First-principles data

| Crystal | Space group | Case | Method | Remark | Result |
|---|---|---|---|---|---|
| Si(111), with one H on each top Si atom | - | etch step (*Si)SiF3 + HCl(g) → *SiH + SiClF3(g) (HCl breaking the last Si-Si back bond; once the site has reacted with 2 HF), 1.15 nm² cell | ωB97M-V//r²SCAN+rVV10 | not checked against measurements; other bonds change too; the product probably lies well above its usual form | reaction energy from the separated reactants to the separated products -0.41 eV |
| unimolecular decomposition MoCl(NH2)⁻ → NH2 + MoCl⁻ in vacuum | - | - | ωB97M-V//ωB97X-D3(BJ) | not checked against measurements; a ground state's spin is unsure | D(0 K) 3.37 eV |
| polar orthorhombic (Pca21) HfO2 with Al on 6.25% of the cation sites and compensating vacancies on 1.56% of the O sites | - | (001) film with εxx = εyy = 0% in the film plane, one quasirandom Hf30Al2O63 supercell, monodomain, index 1 for the long axis, index 3 for the polarization direction relative to fluorite | PBEsol | not checked against measurements | elastic constant C44 70 GPa; elastic constant C55 59 GPa; elastic constant C66 102 GPa |
| Cu_4 on single-layer MoTe2 | - | unreacted with the surface | r²SCAN+rVV10 | this method missed its lab check | energy of the heaped or upright form less the flat-lying form 0.03 eV |
| organosilicate glass (SiCOH) with CH3/Si = 2/3 (Si27C18O45H54 model) | - | reaction Si-CH3 + HBr → Si-Br + CH4 of one molecule with one Si-CH3 bond, at the bond giving the lowest saddle point located | r²SCAN+rVV10 | barely checked against measurements; the glass is a bond-switching model; probably about 0.2 eV too low, to judge by coupled cluster on molecules | E_act with respect to the molecule's most favorable state next to the bond 1.53 eV |
| amorphous indium gallium oxide (In:Ga = 2:1 in atomic ratio) with interstitial hydrogen | - | mean over samples | DD-PBE0 + transition-state theory with r²SCAN prefactors | a learned potential made the glass; the activation energy is too high, to judge by measurements | log10 of the defect diffusion coefficient in cm²/s at 100 °C, with the Fermi level at the CBM and trapping at charge -1 -19.0; log10 of the defect diffusion coefficient in cm²/s at 200 °C, with the Fermi level at the CBM and trapping at charge -1 -15.3; log10 of the defect diffusion coefficient in cm²/s at 300 °C, with the Fermi level at the CBM and trapping at charge -1 -12.8; log10 of the defect diffusion coefficient in cm²/s at 400 °C, with the Fermi level at the CBM and trapping at charge -1 -11.1 |
| HfO2 (hafnia) | P2_1/c | monoclinic baddeleyite phase, a < b < c, β = 100°, [10-1] tension, all other stress components relaxed | r2SCAN | - | transverse strain ε_[010] under an applied tensile strain of 1% -0.4 %; transverse strain ε_[010] under an applied tensile strain of 2.5% -1.0 %; transverse strain ε_[010] under an applied tensile strain of 5% -1.8 %; transverse strain ε_[010] under an applied tensile strain of 7.5% -2.5 %; transverse strain ε_[010] under an applied tensile strain of 8.8% -2.9 %; transverse strain ε_[010] under an applied tensile strain of 10% -3.2 % |
| aqueous oxidation of the Si-Si bond of SiH2(OH)-SiH2BH3⁻ (a cluster model of boron-doped silicon) by HO2⁻ | - | 3 extra explicit H2O, [etchant] = 1 M, multistep oxidation pathway | ωB97M-V/C-PCM//B3LYP-D4 | this method missed its lab check; the change with temperature is unreliable; continuum solvation is poor at so high a charge | log10 k (Eyring, per bond, k in s⁻¹, 80 °C, 1 M etchant) 3.9 |
| single W_Rh defect on a site 0.7 Å under the stepped (211) surface of Rh | - | - | r²SCAN+rVV10 on rescaled rev-vdW-DF2 geometries | the same calculation in rev-vdW-DF2 missed its lab check on pure metals; the slab may have a lower magnetic state | substitution energy of W for Rh relative to bulk W and bulk Rh -0.74 eV; segregation energy relative to the equivalent site 4.5 Å below the surface (negative if this site is favored) 0.13 eV |
| gaseous TaF2⁻ | - | triplet, anion of: tantalum difluoride | r²SCAN-D4//ωB97X-D3(BJ) | the singlet is spin-contaminated, so the true gap is probably about twice this; a ground state's spin is unsure | E(singlet) − E(triplet) -0.10 eV |
| GeFI2⁻ + I dissociation channel of electron attachment to an isolated GeFI3 molecule | - | - | B2GP-PLYP-D3(BJ)//ωB97X-D3(BJ) | not checked against measurements | reaction threshold energy from thermochemistry at 0 K -1.27 eV |
| glassy ZrO2 | - | reaction Zr-O + H2O → Zr-OH + H-O of one molecule with one Zr-O bond, bond selected as typical, Zr–O distance 2.05 Å, first shell of 6 O for the attacked Zr and 3 Zr for the leaving O, Zr–O–Zr angles involving the bond 99°, 125° | PBE0-D3(BJ) on r²SCAN+rVV10 geometries | barely checked against measurements; a learned potential made the glass; other bonds change too; probably about 0.2 eV too low, to judge by coupled cluster on molecules; the search is unsure in glasses with a metal; includes the molecule's move from another atom, where it may react more easily; the attacked bond doesn't fully break | E_act with respect to the molecule's most favorable state next to the bond 0.87 eV |
| surface reaction CH3CH_ads → CH2CH_ads + H_ads on NiSi(111), Ni/Si termination | - | - | r²SCAN+rVV10//rev-vdW-DF2 | the same calculation in rev-vdW-DF2 missed its lab check | intrinsic activation energy of the surface step, from the adsorbed reactant 1.27 eV |
| gas-phase reaction Ru(Me-amd)2(CO)2 → Ru(Me-amd)(CO)2 + Me-amd | - | Me-amd: N,N'-dimethylacetamidinate | r²SCAN-D4//PBE0-D3(BJ) | not checked against measurements | heat of reaction, ΔH, at 298 K 289.6 kJ mol⁻¹ |
| diamond (carbon) | - | fluorine interstitial defect, q = +1, n_def = 1 × 10²⁰ cm⁻³, no scattering by free carriers | r²SCAN + T-matrix and Boltzmann transport | this method missed its lab check on dopants that give free carriers; rough, as an atom is too loosely held to be harmonic | kL (T = 300 K, boundary scattering length 20 nm) 66.3 W/m-K; kL (T = 300 K, boundary scattering length 100 nm) 198 W/m-K; kL (T = 300 K, boundary scattering length 1000 nm) 463 W/m-K |
| reaction N2H4* → 2 NH2* on Ru(0001) precovered with 1.3 PhEt per nm² | - | 1.59 nm² cell, PhEt: ethylbenzene | rev-vdW-DF2 | not checked against measurements | surface reaction energy ΔE, each adsorbate in its own cell -1.70 eV |